Calculated properties

1. monoclinic Hf₈Ir₄As₃P [No. 8]: TM (remark: doubtful: it includes the strain energy of another functional's geometry) formation energy -0.96 eV/atom
2. monoclinic NaHfPO₅ [No. 15]: PBEsol (remark: doubtful: two programs disagree under PBEsol) formation energy -2.75 eV/atom
3. cubic HfPo [No. 225]: RPA@r2SCAN formation energy 0.17 eV/atom
4. rhombohedral titanium indium aluminum oxide TiIn₂AlO₆ [No. 146]: r2SCAN-L (remark: doubtful: it includes the strain energy of another functional's geometry) formation energy -2.39 eV/atom
5. tetragonal AgIn₃P₂Se₂ [No. 115]: SG4 formation energy -0.24 eV/atom
6. orthorhombic lanthanum hafnium zirconium oxide La₄HfZrO₁₀ [No. 38]: MACE-MPA-0 (machine-learned potential) formation energy -3.62 eV/atom
7. monoclinic In₄GaP₂As₃ [No. 8]: SCAN+rVV10 (remark: doubtful: it includes the strain energy of another functional's geometry) formation energy -0.30 eV/atom
8. monoclinic Ni-Cu-In compound Ni₄Cu₃In₃ [No. 10]: rVV10 (remark: doubtful: it includes the strain energy of another functional's geometry) formation energy 0.08 eV/atom
9. rhombohedral V-Ir-Co compound V₂IrCo [No. 166]: r2SCAN (remark: not the ground state; doubtful) formation energy -0.28 eV/atom
10. orthorhombic barium calcium zinc phosphide BaCaZnP₂ [No. 36]: PBEsol formation energy -1.00 eV/atom
11. tetragonal tantalum molybdenum oxide TaMoO₅ [No. 129]: SCAN (remark: doubtful: it includes the strain energy of another functional's geometry) formation energy -2.51 eV/atom
12. TaWTiS6 [Cm]: r2SCAN+D3(BJ) formation energy -1.19 eV/atom
13. Ba3CdO4 [Amm2]: r2SCAN formation energy -2.34 eV/atom
14. tetragonal La-Ni-Co-Sn compound LaNiCoSn₂ [No. 129]: r2SCAN+rVV10 (remark: doubtful: it includes the strain energy of another functional's geometry) formation energy -0.49 eV/atom
15. orthorhombic scandium titanium oxide ScTiO₃ [No. 31]: PBEsol formation energy -3.24 eV/atom
16. trigonal Ta₂MoS₂Se₄ [No. 156]: LDA formation energy -0.88 eV/atom